First-principles data

Formula  Case  Theory  Remark  Result
interstitial O$_2$ in an amorphous In–Ga–Zn oxide with atomic ratio In:Ga:Zn = 1:4:1  averaged over sites bordering voids  DD-PBE0 + transition-state theory with r2SCAN prefactors  a learned potential made the glass; not checked against measurements; it may sooner change its charge at most sites; a lower hop is often missed; one hop doesn't show how mobile it is  log10 of the lowest-barrier hop's rate per second (charge 0, O2 moves to another place, at 100 °C) -18.6; log10 of the lowest-barrier hop's rate per second (charge 0, O2 moves to another place, at 250 °C) -9.8; log10 of the lowest-barrier hop's rate per second (charge 0, O2 moves to another place, at 400 °C) -4.9
Si(110) with an on-top H monolayer (one per top Si) plus an additional 3.2 HCl per nm²  recoil ejection of SiHCl2 from the surface, whole SiHCl$_2$ group kicked along the outward surface normal, 1 Si–Si bond to the surface, group's Si atom 1.43 Å below the topmost atom, 1.25 nm² cell, 0 K  PBEsol on r2SCAN geometries  the same calculation in r2SCAN missed its lab check on differences between elements' cohesive energies  frozen-atom removal energy (to take neutral SiHCl2 far away with every atom frozen) 2.99 eV